DFT results

hydrogenated amorphous silicon nitride (a-SiN:H, 20 at.% H, Si₄₄N₆₂H₂₆ supercell), one CO2 molecule, guest stationary in the most stable position of one cell, its centre 1.85 Å from the nearest atom of the empty glass, nearest guest–host pair O–H at 2.11 Å | r2SCAN+rVV10 (remark: the glass is a bond-switching model; for the intact gas, which may also react with the glass) | harmonic wavenumber of the guest with the glass held still (7th highest mode): 170 cm-1 | harmonic wavenumber of the guest with the glass held still (8th highest mode): 130 cm-1 | harmonic wavenumber of the guest with the glass held still (9th highest mode): 120 cm-1
amorphous silicon oxycarbide with 9% C and no H (modelled as Si42C10O64), one Xe atom, at one cell's bottleneck, in a ring of 12 Si, 1 C and 11 O atoms, centred 2.75 Å from the nearest atom of the undisturbed glass, closest contact Xe to O 2.95 Å, at the transition state | r2SCAN+rVV10 (remark: the glass is a bond-switching model; the top is approximate, as no saddle converged) | harmonic wavenumber of the guest with the glass held still (highest mode): 110 cm-1 | harmonic wavenumber of the guest with the glass held still (2nd highest mode): 60 cm-1
porous OSG (SiCOH) with CH3/Si = 2/3 (Si₂₇C₁₈O₄₅H₅₄ cell), one CH4 molecule, lowest-energy interstitial site of one cell, centre 2.82 Å from the nearest pristine host atom, shortest nonbonded contact H···H 2.53 Å, static configuration | r2SCAN+rVV10 (remark: the glass is a bond-switching model) | harmonic wavenumber of the guest with the glass held still (highest mode): 3140 cm-1 | harmonic wavenumber of the guest with the glass held still (2nd highest mode): 3130 cm-1 | harmonic wavenumber of the guest with the glass held still (3rd highest mode): 3120 cm-1 | harmonic wavenumber of the guest with the glass held still (4th highest mode): 3010 cm-1 | harmonic wavenumber of the guest with the glass held still (5th highest mode): 1540 cm-1 | harmonic wavenumber of the guest with the glass held still (6th highest mode): 1540 cm-1
fluorinated silicate glass (SiOF) containing 7 at.% F (Si₃₆F₈O₆₈ cell), one Ar atom, guest stationary in the most stable position of one cell, its centre 3.44 Å from the nearest atom of the empty glass, nearest guest–host pair Ar–O at 3.45 Å | r2SCAN+rVV10 (remark: the glass is a bond-switching model) | harmonic wavenumber of the guest with the glass held still (highest mode): 40 cm-1 | harmonic wavenumber of the guest with the glass held still (2nd highest mode): 20 cm-1
hydrogenated amorphous carbon (a-C:H) with 36% H (modelled as C96H54), one Kr atom, at one cell's lowest site, centred 2.79 Å from the nearest atom of the undisturbed glass, closest contact Kr to H 2.81 Å, at rest | r2SCAN+rVV10 (remark: the glass is a bond-switching model) | harmonic wavenumber of the guest with the glass held still (highest mode): 60 cm-1 | harmonic wavenumber of the guest with the glass held still (2nd highest mode): 40 cm-1 | harmonic wavenumber of the guest with the glass held still (3rd highest mode): 40 cm-1
regular-density glassy SiO₂ (structure created by bond switching), one CO molecule, lowest-energy interstitial site of one cell, centre 3.03 Å from the nearest pristine host atom, shortest nonbonded contact O···O 2.96 Å, static configuration | r2SCAN+rVV10 (remark: the glass is a bond-switching model) | harmonic wavenumber of the guest with the glass held still (highest mode): 2170 cm-1 | harmonic wavenumber of the guest with the glass held still (2nd highest mode): 170 cm-1 | harmonic wavenumber of the guest with the glass held still (3rd highest mode): 130 cm-1 | harmonic wavenumber of the guest with the glass held still (4th highest mode): 120 cm-1 | harmonic wavenumber of the guest with the glass held still (5th highest mode): 80 cm-1 | harmonic wavenumber of the guest with the glass held still (6th highest mode): 60 cm-1
amorphous SiO2 with one OH group to six Si (modelled as Si36O75H6), one CO2 molecule, at one cell's lowest site, centred 2.85 Å from the nearest atom of the undisturbed glass, closest contact O to H 1.96 Å, at rest | r2SCAN+rVV10 (remark: the glass is a bond-switching model) | harmonic wavenumber of the guest with the glass held still (7th highest mode): 100 cm-1 | harmonic wavenumber of the guest with the glass held still (8th highest mode): 100 cm-1 | harmonic wavenumber of the guest with the glass held still (9th highest mode): 70 cm-1
amorphous SiCN:H with a hydrogen content of 21 at.% (simulation cell Si₄₆N₃₂C₂₆H₂₈), one Cl2 molecule, guest stationary in the most stable position of one cell, its centre 1.57 Å from the nearest atom of the empty glass, nearest guest–host pair Cl–N at 2.03 Å | r2SCAN+rVV10 (remark: the glass is a bond-switching model; for the intact gas, which may also react with the glass; the gas is partly an ion, which semilocal DFT favours) | harmonic wavenumber of the guest with the glass held still (highest mode): 360 cm-1 | harmonic wavenumber of the guest with the glass held still (2nd highest mode): 310 cm-1 | harmonic wavenumber of the guest with the glass held still (3rd highest mode): 250 cm-1 | harmonic wavenumber of the guest with the glass held still (4th highest mode): 210 cm-1 | harmonic wavenumber of the guest with the glass held still (5th highest mode): 160 cm-1 | harmonic wavenumber of the guest with the glass held still (6th highest mode): 100 cm-1
Si₃N₄ with an amorphous structure, one He atom, guest stationary in the most stable position of one cell, its centre 2.38 Å from the nearest atom of the empty glass, nearest guest–host pair He–N at 2.43 Å | r2SCAN+rVV10 (remark: a learned potential made the glass) | harmonic wavenumber of the guest with the glass held still (highest mode): 460 cm-1 | harmonic wavenumber of the guest with the glass held still (2nd highest mode): 310 cm-1 | harmonic wavenumber of the guest with the glass held still (3rd highest mode): 220 cm-1
phosphosilicate glass with one P to eight Si (modelled as Si32P4O74), one NH3 molecule, at one cell's bottleneck, in a ring of 11 Si, 1 P and 12 O atoms, centred 1.79 Å from the nearest atom of the undisturbed glass, closest contact N to Si 1.94 Å, at the transition state | r2SCAN+rVV10 (remark: the glass is a bond-switching model) | harmonic wavenumber of the guest with the glass held still (highest mode): 3500 cm-1 | harmonic wavenumber of the guest with the glass held still (2nd highest mode): 3470 cm-1 | harmonic wavenumber of the guest with the glass held still (3rd highest mode): 3390 cm-1 | harmonic wavenumber of the guest with the glass held still (4th highest mode): 1640 cm-1 | harmonic wavenumber of the guest with the glass held still (5th highest mode): 1610 cm-1 | harmonic wavenumber of the guest with the glass held still (6th highest mode): 1350 cm-1
Al₂SiO₅ with an amorphous structure, one H2 molecule, transition state at the bottleneck of one cell, in a ring of 5 Al, 1 Si and 6 O atoms, centered 1.75 Å from the nearest atom of the unperturbed glass, shortest contact H–O 1.90 Å | r2SCAN+rVV10 (remark: a learned potential made the glass) | harmonic wavenumber of the guest with the glass held still (highest mode): 4380 cm-1 | harmonic wavenumber of the guest with the glass held still (2nd highest mode): 1070 cm-1 | harmonic wavenumber of the guest with the glass held still (3rd highest mode): 640 cm-1 | harmonic wavenumber of the guest with the glass held still (4th highest mode): 430 cm-1 | harmonic wavenumber of the guest with the glass held still (5th highest mode): 260 cm-1
amorphous TiO2, one H2 molecule, at one cell's bottleneck, in a ring of 4 Ti and 4 O atoms, centred 1.83 Å from the nearest atom of the undisturbed glass, closest contact H to O 1.91 Å, at the transition state | r2SCAN+rVV10 (remark: a learned potential made the glass; for the intact gas, which may also react with the glass) | harmonic wavenumber of the guest with the glass held still (highest mode): 4060 cm-1 | harmonic wavenumber of the guest with the glass held still (2nd highest mode): 1230 cm-1 | harmonic wavenumber of the guest with the glass held still (3rd highest mode): 1090 cm-1 | harmonic wavenumber of the guest with the glass held still (4th highest mode): 960 cm-1 | harmonic wavenumber of the guest with the glass held still (5th highest mode): 410 cm-1
borophosphosilicate glass (Si₂₈B₆P₄O₇₅, B:P:Si = 3:2:14), one Ar atom, at the saddle point in the ring of 7 Si, 1 B, 3 P and 11 O atoms forming one cell's bottleneck, centered 2.36 Å from the closest atom of the undeformed glass, with a closest contact of 2.69 Å between Ar and O | r2SCAN+rVV10 (remark: the glass is a bond-switching model) | harmonic wavenumber of the guest with the glass held still (highest mode): 220 cm-1 | harmonic wavenumber of the guest with the glass held still (2nd highest mode): 110 cm-1
silicon (amorphous, hydrogenated, 10 at.% H, cell formula H₁₂Si₁₀₈), one H2O molecule, lowest-energy interstitial site of one cell, centre 2.69 Å from the nearest pristine host atom, shortest nonbonded contact H···H 1.89 Å, static configuration | r2SCAN+rVV10 (remark: a learned potential made the glass; for the intact gas, which may also react with the glass) | harmonic wavenumber of the guest with the glass held still (highest mode): 3790 cm-1 | harmonic wavenumber of the guest with the glass held still (2nd highest mode): 3690 cm-1 | harmonic wavenumber of the guest with the glass held still (3rd highest mode): 1590 cm-1 | harmonic wavenumber of the guest with the glass held still (4th highest mode): 260 cm-1 | harmonic wavenumber of the guest with the glass held still (5th highest mode): 170 cm-1 | harmonic wavenumber of the guest with the glass held still (6th highest mode): 130 cm-1
amorphous HfO2, one He atom, at one cell's bottleneck, in a ring of 3 Hf and 3 O atoms, centred 1.62 Å from the nearest atom of the undisturbed glass, closest contact He to O 1.94 Å, at the transition state | r2SCAN+rVV10 (remark: a learned potential made the glass) | harmonic wavenumber of the guest with the glass held still (highest mode): 870 cm-1 | harmonic wavenumber of the guest with the glass held still (2nd highest mode): 740 cm-1
amorphous Si4O5N2, one Kr atom, at one cell's bottleneck, in a ring of 6 Si, 3 N and 3 O atoms, centred 1.98 Å from the nearest atom of the undisturbed glass, closest contact Kr to O 2.69 Å, at the transition state | r2SCAN+rVV10 (remark: a learned potential made the glass) | harmonic wavenumber of the guest with the glass held still (highest mode): 200 cm-1 | harmonic wavenumber of the guest with the glass held still (2nd highest mode): 180 cm-1
Si₃₀B₈O₇₂ glass (a borosilicate with cation ratio B:Si = 4:15), one H2 molecule, guest stationary in the most stable position of one cell, its centre 2.86 Å from the nearest atom of the empty glass, nearest guest–host pair H–O at 2.61 Å | r2SCAN+rVV10 (remark: the glass is a bond-switching model) | harmonic wavenumber of the guest with the glass held still (highest mode): 4360 cm-1 | harmonic wavenumber of the guest with the glass held still (2nd highest mode): 360 cm-1 | harmonic wavenumber of the guest with the glass held still (3rd highest mode): 270 cm-1 | harmonic wavenumber of the guest with the glass held still (4th highest mode): 240 cm-1 | harmonic wavenumber of the guest with the glass held still (5th highest mode): 150 cm-1
amorphous SiBCN with 8 at.% H (Si₂₈B₂₄N₅₄C₈H₁₀ model), one Ne atom, guest stationary in the most stable position of one cell, its centre 2.47 Å from the nearest atom of the empty glass, nearest guest–host pair Ne–H at 2.49 Å | r2SCAN+rVV10 (remark: the glass is a bond-switching model) | harmonic wavenumber of the guest with the glass held still (highest mode): 60 cm-1 | harmonic wavenumber of the guest with the glass held still (2nd highest mode): 50 cm-1 | harmonic wavenumber of the guest with the glass held still (3rd highest mode): 30 cm-1
methyl-terminated OSG (SiCOH) with Me/Si = 1.0 (Si₂₂C₂₂O₃₃H₆₆ cell), one CH4 molecule, lowest-energy interstitial site of one cell, centre 2.07 Å from the nearest pristine host atom, shortest nonbonded contact H···H 2.50 Å, static configuration | r2SCAN+rVV10 (remark: the glass is a bond-switching model) | harmonic wavenumber of the guest with the glass held still (13th highest mode): 90 cm-1 | harmonic wavenumber of the guest with the glass held still (14th highest mode): 90 cm-1 | harmonic wavenumber of the guest with the glass held still (15th highest mode): 80 cm-1
organosilicate glass (SiCOH) with one methyl group to three Si (modelled as Si30C10O55H30), one Xe atom, at one cell's lowest site, centred 3.11 Å from the nearest atom of the undisturbed glass, closest contact Xe to H 3.24 Å, at rest | r2SCAN+rVV10 (remark: the glass is a bond-switching model) | harmonic wavenumber of the guest with the glass held still (highest mode): 30 cm-1 | harmonic wavenumber of the guest with the glass held still (2nd highest mode): 30 cm-1 | harmonic wavenumber of the guest with the glass held still (3rd highest mode): 20 cm-1
Si₄₀C₄₄H₆₀ model of a-SiC:H at 42 at% H, one Cl2 molecule, guest stationary in the most stable position of one cell, its centre 2.67 Å from the nearest atom of the empty glass, nearest guest–host pair Cl–H at 2.07 Å | r2SCAN+rVV10 (remark: the glass is a bond-switching model; for the intact gas, which may also react with the glass) | harmonic wavenumber of the guest with the glass held still (highest mode): 400 cm-1 | harmonic wavenumber of the guest with the glass held still (2nd highest mode): 140 cm-1 | harmonic wavenumber of the guest with the glass held still (3rd highest mode): 130 cm-1 | harmonic wavenumber of the guest with the glass held still (4th highest mode): 90 cm-1 | harmonic wavenumber of the guest with the glass held still (5th highest mode): 80 cm-1 | harmonic wavenumber of the guest with the glass held still (6th highest mode): 80 cm-1
amorphous SiOCN with 11% H (modelled as Si40O40N18C10H14), one Xe atom, at one cell's bottleneck, in a ring of 9 Si, 2 C, 4 N and 3 O atoms, centred 1.67 Å from the nearest atom of the undisturbed glass, closest contact Xe to H 2.48 Å, at the transition state | r2SCAN+rVV10 (remark: the glass is a bond-switching model) | harmonic wavenumber of the guest with the glass held still (highest mode): 160 cm-1 | harmonic wavenumber of the guest with the glass held still (2nd highest mode): 100 cm-1
carbon-bridged OSG (SiCOH) with bridging CH₂:O = 1:3 (model Si₃₂C₁₆O₄₈H₃₂), one CH4 molecule, lowest-energy interstitial site of one cell, centre 2.9 Å from the nearest pristine host atom, shortest nonbonded contact H···H 2.57 Å, static configuration | r2SCAN+rVV10 (remark: the glass is a bond-switching model) | harmonic wavenumber of the guest with the glass held still (highest mode): 3120 cm-1 | harmonic wavenumber of the guest with the glass held still (2nd highest mode): 3120 cm-1 | harmonic wavenumber of the guest with the glass held still (3rd highest mode): 3110 cm-1 | harmonic wavenumber of the guest with the glass held still (4th highest mode): 3000 cm-1 | harmonic wavenumber of the guest with the glass held still (5th highest mode): 1550 cm-1 | harmonic wavenumber of the guest with the glass held still (6th highest mode): 1540 cm-1
ZrO₂ with an amorphous structure, one Kr atom, at the transition state in the bottleneck of one simulation cell, within a ring of 5 Zr and 5 O, centered 1.79 Å from the nearest atom of the unperturbed glass, shortest contact Kr···O 2.52 Å | r2SCAN+rVV10 (remark: a learned potential made the glass; bonds of the glass change; a lower path may be missing) | harmonic wavenumber of the guest with the glass held still (highest mode): 230 cm-1 | harmonic wavenumber of the guest with the glass held still (2nd highest mode): 140 cm-1
La₂O₃ with an amorphous structure, one H2O molecule, guest stationary in the most stable position of one cell, its centre 2.64 Å from the nearest atom of the empty glass, nearest guest–host pair H–O at 1.54 Å | r2SCAN+rVV10 (remark: a learned potential made the glass; for the intact gas, which may also react with the glass; a structure isn't fully relaxed) | harmonic wavenumber of the guest with the glass held still (highest mode): 2780 cm-1 | harmonic wavenumber of the guest with the glass held still (2nd highest mode): 2380 cm-1 | harmonic wavenumber of the guest with the glass held still (3rd highest mode): 1580 cm-1 | harmonic wavenumber of the guest with the glass held still (4th highest mode): 1050 cm-1 | harmonic wavenumber of the guest with the glass held still (5th highest mode): 1050 cm-1 | harmonic wavenumber of the guest with the glass held still (6th highest mode): 880 cm-1
GeS₂ with an amorphous structure, one H2 molecule, transition-state structure in one cell's limiting constriction, whose centre lies 2.27 Å from the nearest atom of the undistorted network, shortest contact 2.56 Å from guest H to host S | r2SCAN+rVV10 (remark: a learned potential made the glass; the top is approximate, as no saddle converged) | harmonic wavenumber of the guest with the glass held still (highest mode): 4350 cm-1 | harmonic wavenumber of the guest with the glass held still (2nd highest mode): 580 cm-1 | harmonic wavenumber of the guest with the glass held still (3rd highest mode): 430 cm-1 | harmonic wavenumber of the guest with the glass held still (4th highest mode): 310 cm-1
amorphous HfSiO4, one He atom, at one cell's bottleneck, in a ring of 3 Hf, 4 Si and 7 O atoms, centred 1.92 Å from the nearest atom of the undisturbed glass, closest contact He to O 2.16 Å, at the transition state | r2SCAN+rVV10 (remark: a learned potential made the glass) | harmonic wavenumber of the guest with the glass held still (highest mode): 660 cm-1 | harmonic wavenumber of the guest with the glass held still (2nd highest mode): 420 cm-1
amorphous AlN, one Ne atom, at one cell's lowest site, centred 1.57 Å from the nearest atom of the undisturbed glass, closest contact Ne to Al 2.26 Å, at rest | r2SCAN+rVV10 (remark: a learned potential made the glass; bonds of the glass change; counted from a lower form of the glass) | harmonic wavenumber of the guest with the glass held still (highest mode): 320 cm-1 | harmonic wavenumber of the guest with the glass held still (2nd highest mode): 230 cm-1 | harmonic wavenumber of the guest with the glass held still (3rd highest mode): 140 cm-1